rev-vdW-DF2 gives NH$_3$(ads) → NH$_2$(ads) + H(ads) on acetylacetonate-covered Mo(110) (2.3 ligands/nm²) (1.75 nm² cell, acac: acetylacetonate) (remark: this method missed its lab check on clean surfaces' barriers; the layer has a lower arrangement that the search missed) an intrinsic activation energy of the surface step, from the adsorbed reactant of 0.81 eV.
rev-vdW-DF2 gives the reaction Rh(CH3C(O)CHC(CH2)O)(cod)* → Rh(cod)* + CH3C(O)CHC(CH2)O* on Rh(100) (cod: 1,5-cyclooctadiene) (remark: this method missed its lab check; a bond is so stretched that an adsorbate may be little more than its pieces; the saddle has no imaginary mode on a rigid slab; the barrier may be too low, as DFT didn't follow the whole path) an intrinsic activation energy of the surface step, from the adsorbed reactant of 0.41 eV.
r²SCAN+rVV10//rev-vdW-DF2 gives CH$_3$CH$_2$OH* dissociation to CH$_3$CH$_2$O* + H* on F/Ru(0001) with 11.8 F atoms/nm² (slab area 1.02 × 10⁻¹⁴ cm² per cell) (remark: the same calculation in rev-vdW-DF2 missed its lab check on clean surfaces' barriers) an intrinsic activation energy of the surface step, from the adsorbed reactant of 2.17 eV, a transition-state energy relative to the separately adsorbed products of 1.24 eV, a transition-state energy referenced to the vapor-phase reactant of 0.52 eV and a ΔΔE_TS (covered − clean, each vs. gas phase) of 0.77 eV.
optB88-vdW//rev-vdW-DF2 predicts that the reaction Ru(EtCp)* → Ru(cyclo[C(CH2CH2)CHCHCHCH])* + H* on Al/Ru-terminated RuAl(110) (remark: the same calculation in rev-vdW-DF2 missed its lab check) has an intrinsic activation energy of the surface step, from the adsorbed reactant of 0.75 eV.
RPBE//rev-vdW-DF2 predicts that the dissociation of adsorbed CH$_2$OH into adsorbed CHOH and H on Mo/Si-terminated tetragonal MoSi$_2$(110) has an intrinsic activation energy of the surface step, from the adsorbed reactant of 0.73 eV.
r²SCAN+rVV10//rev-vdW-DF2 predicts that the reaction Mo((CH3)3CN)2(N(CH3)2)2* → Mo((CH3)3CN)2(CH3NCH2)(N(CH3)2)* + H* on Si-terminated Mo5Si3(110) (remark: the same calculation in rev-vdW-DF2 missed its lab check) has an intrinsic activation energy of the surface step, from the adsorbed reactant of 1.12 eV and a transition-state energy referenced to the vapor-phase reactant of -1.49 eV.
optB88-vdW//rev-vdW-DF2 gives the reaction Ir(MeCp)(cod)* → Ir(cyclo[C(CH2)CHCHCHCH])(cod)* + H* on Ir(111) precovered with 5.6 CO per nm² (1.61 nm² cell, cod: 1,5-cyclooctadiene) (remark: the same calculation in rev-vdW-DF2 missed its lab check on clean surfaces' barriers) an intrinsic activation energy of the surface step, from the adsorbed reactant of 0.88 eV and a ΔΔE_TS (covered − clean, each vs. gas phase) of 0.20 eV.
optB88-vdW//rev-vdW-DF2 predicts that the reaction MoI$_4$* → MoI$_3$* + I* on Si-terminated Mo$_3$Si(110) precovered with 3.7 N(CH$_3$)$_2$ per nm² (slab area 1.35 × 10⁻¹⁴ cm² per cell) (remark: the same calculation in rev-vdW-DF2 missed its lab check on clean surfaces' barriers; the layer rearranges into a higher form than its reference, and a lower one may exist; the barrier may be too high, as the path starts above the reactants' lowest state; the search may have missed a lower arrangement of the layer) has an intrinsic activation energy of the surface step, from the adsorbed reactant of 1.02 eV.
r²SCAN+rVV10//rev-vdW-DF2 predicts that the reaction CN* → C* + N* on Pt(111) (remark: the same calculation in rev-vdW-DF2 missed its lab check; the saddle has no imaginary mode on a rigid slab; a much lower path may exist) has an intrinsic activation energy of the surface step, from the adsorbed reactant of 1.44 eV.
rev-vdW-DF2 gives the dissociation of adsorbed Ni(CO)$_4$ into adsorbed Ni(CO)$_3$ and CO on Si-terminated NiSi$_2$(111) with 5.2 preadsorbed I atoms per nm² (slab area 1.15 × 10⁻¹⁴ cm² per cell) (remark: this method missed its lab check on clean surfaces' barriers; only an estimate, as no saddle converged) an intrinsic activation energy of the surface step, from the adsorbed reactant of 0.87 eV and a transition-state energy referenced to the vapor-phase reactant of 0.53 eV.
r²SCAN+rVV10//rev-vdW-DF2 gives the reaction Ti(N(CH3)2)3(Cp)* → Ti(CH3NCH2)(N(CH3)2)2(Cp)* + H* on Si-terminated C54-TiSi2(111) precovered with 3.3 N(CH3)2 per nm² (slab area 1.82 × 10⁻¹⁴ cm² per cell) (remark: the same calculation in rev-vdW-DF2 missed its lab check on clean surfaces' barriers; the surface itself rearranges) an intrinsic activation energy of the surface step, from the adsorbed reactant of 1.57 eV and a transition-state energy referenced to the vapor-phase reactant of 0.81 eV.
optB88-vdW//rev-vdW-DF2 gives the reaction CoCl2* → CoCl* + Cl* on Co/Si-terminated CoSi(100) precovered with 3.4 N(CH3)2 per nm² (1.17 nm² cell) (remark: the same calculation in rev-vdW-DF2 missed its lab check on clean surfaces' barriers) an intrinsic activation energy of the surface step, from the adsorbed reactant of 0.37 eV, a transition-state energy relative to the separately adsorbed products of 1.05 eV, a transition-state energy referenced to the vapor-phase reactant of -2.91 eV and a ΔΔE_TS (covered − clean, each vs. gas phase) of 0.31 eV.
r²SCAN+rVV10//rev-vdW-DF2 gives the reaction CH4* → CH3* + H* on Si-terminated tetragonal WSi2(112) precovered with 4.8 CH3 per nm² (slab area 1.24 × 10⁻¹⁴ cm² per cell) (remark: the same calculation in rev-vdW-DF2 missed its lab check on clean surfaces' barriers) an intrinsic activation energy of the surface step, from the adsorbed reactant of 2.22 eV, a transition-state energy relative to the separately adsorbed products of 1.53 eV, a transition-state energy referenced to the vapor-phase reactant of 2.08 eV and a ΔΔE_TS (covered − clean, each vs. gas phase) of 0.81 eV.
rev-vdW-DF2 predicts that the decomposition Al(C$_2$H$_5$)Cl* → AlCl* + C$_2$H$_5$* on CuAl(001) in its η2 phase (Al/Cu-terminated, axes b < c < a) (remark: this method missed its lab check) has an intrinsic activation energy of the surface step, from the adsorbed reactant of 0.61 eV.
rev-vdW-DF2 gives the step in which adsorbed cyclo[C(CH$_3$)(SiCl)CHCHCHCH] gives up Cl to the Si-terminated ZrSi$_2$(021) surface (axes c < a < b), leaving cyclo[C(CH$_3$)(Si)CHCHCHCH]* (remark: this method missed its lab check) an intrinsic activation energy of the surface step, from the adsorbed reactant of 0.34 eV.
optB88-vdW//rev-vdW-DF2 gives adsorbed CH$_3$C(CH)NH$_2$ → adsorbed CH$_2$C(CH)NH$_2$ + adsorbed H on θ-CuAl$_2$(101) with Al/Cu termination (remark: the same calculation in rev-vdW-DF2 missed its lab check) an intrinsic activation energy of the surface step, from the adsorbed reactant of 1.13 eV.
RPBE//rev-vdW-DF2 predicts that the reaction Cu(P(CH3)3)(acac)* → Cu(CH3C(O)CHC(CH2)O)(P(CH3)3)* + H* on Cu(111) (acac: acetylacetonate) (remark: the reactant is unbound in this method, so this means little) has an intrinsic activation energy of the surface step, from the adsorbed reactant of 1.40 eV.
RPBE//rev-vdW-DF2 predicts that the AlH(CH$_3$)$_2$* → AlH(CH$_3$)* + CH$_3$* step on Al-terminated Al$_3$Ta(110) already holding 8.6 CH$_3$* per nm² (slab area 1.4 × 10⁻¹⁴ cm² per cell) (remark: an adsorbed state may be short-lived; the layer has a lower arrangement that the search missed; the surface itself rearranges; the layer rearranges into a higher form than its reference, and a lower one may exist; only an estimate, as no saddle converged; a reactant or product has no intact minimum) has an intrinsic activation energy of the surface step, from the adsorbed reactant of 1.72 eV.
RPBE//rev-vdW-DF2 predicts that the reaction CCHCHCHC* → CHCHC* + CHC* on Sc/Si-terminated ScSi(010) (axes c < a < b) (remark: a much lower path may exist) has an intrinsic activation energy of the surface step, from the adsorbed reactant of 1.71 eV.
rev-vdW-DF2 gives the reaction AlH(CH3)2* → Al(CH3)2* + H* on Al/Ni-terminated NiAl(110) precovered with 1.2 iPr-dad per nm² (1.64 nm² cell, iPr-dad: 1,4-diisopropyl-1,4-diazabutadiene) (remark: this method missed its lab check on clean surfaces' barriers) an intrinsic activation energy of the surface step, from the adsorbed reactant of 0.04 eV, a transition-state energy relative to the separately adsorbed products of 0.19 eV and a transition-state energy referenced to the vapor-phase reactant of -1.80 eV.
rev-vdW-DF2 predicts that the elementary step *SiFI2 → *SiI2 + *F on the Ni/Si-terminated (010) facet of NiSi in the cell setting with b < a < c (remark: this method missed its lab check; further bonds break past the saddle) has an intrinsic activation energy of the surface step, from the adsorbed reactant of 0.50 eV.
optB88-vdW//rev-vdW-DF2 predicts that the reaction Al(iPr-amd)I* → AlI* + iPr-amd* on Al-terminated Ni2Al3(10-11) (iPr-amd: N,N'-diisopropylacetamidinate) (remark: the same calculation in rev-vdW-DF2 missed its lab check) has an intrinsic activation energy of the surface step, from the adsorbed reactant of 1.57 eV.
r²SCAN+rVV10//rev-vdW-DF2 gives the reaction Hf(N(CH3)2)2CpN* → Hf(N(CH3)2)CpN* + N(CH3)2* on Hf/N-terminated HfN(100) (remark: the same calculation in rev-vdW-DF2 missed its lab check) an intrinsic activation energy of the surface step, from the adsorbed reactant of 0.36 eV.
RPBE//rev-vdW-DF2 gives the dissociation of HfBr$_4$* into HfBr$_3$* and Br* on the Si-terminated HfSi(210) surface (lattice parameters b < c < a) an intrinsic activation energy of the surface step, from the adsorbed reactant of 0.53 eV and a transition-state energy referenced to the vapor-phase reactant of -0.59 eV.
rev-vdW-DF2 gives the reaction AlF* → Al* + F* on Al-terminated D023-ZrAl3(110) (remark: this method missed its lab check) an intrinsic activation energy of the surface step, from the adsorbed reactant of 0.27 eV and a transition-state energy referenced to the vapor-phase reactant of -1.38 eV.
r²SCAN+rVV10//rev-vdW-DF2 gives the reaction NbI$_5$* → NbI$_4$* + I* on Si-terminated NbSi$_2$(10$\bar{1}$2) precovered with 6.5 CH$_3$ per nm² (slab area 1.53 × 10⁻¹⁴ cm² per cell) (remark: the same calculation in rev-vdW-DF2 missed its lab check on clean surfaces' barriers; the surface itself rearranges; includes a transfer of charge that depends on the cell, and is probably overstated; the barrier may be far too high, as the path may not begin at the reactant's lowest pose; the layer rearranges into a higher form than its reference, and a lower one may exist; may include a further rebuilding of the surface) an intrinsic activation energy of the surface step, from the adsorbed reactant of 2.35 eV.
optB88-vdW//rev-vdW-DF2 gives SiH$_3$CH$_3$* dissociation into SiH$_2$CH$_3$* and H* on Si-terminated TaSi$_2$(10$\bar{1}$2) with 7.9 preadsorbed Br atoms per nm² (slab area 1.53 × 10⁻¹⁴ cm² per cell) (remark: the same calculation in rev-vdW-DF2 missed its lab check on clean surfaces' barriers; the surface itself rearranges; an adsorbed state may be short-lived; the layer has a lower arrangement that the search missed; the layer rearranges into a higher form than its reference, and a lower one may exist; may include a further rebuilding of the surface; only an estimate, as no saddle converged) an intrinsic activation energy of the surface step, from the adsorbed reactant of 1.31 eV.
optB88-vdW//rev-vdW-DF2 predicts that AlH$_2$(acac)* → AlH(acac)* + H* over the Co(0001) slab (acac: acetylacetonate) (remark: the same calculation in rev-vdW-DF2 missed its lab check) has an intrinsic activation energy of the surface step, from the adsorbed reactant of 0.03 eV and a transition-state energy referenced to the vapor-phase reactant of -1.80 eV.
rev-vdW-DF2 predicts that the reaction Co(cyclo[CCHCHCHCH])(CO)2* → Co(CO)2* + cyclo[CCHCHCHCH]* on Co/Si-terminated CoSi2(110) (remark: this method missed its lab check) has an intrinsic activation energy of the surface step, from the adsorbed reactant of 0.85 eV.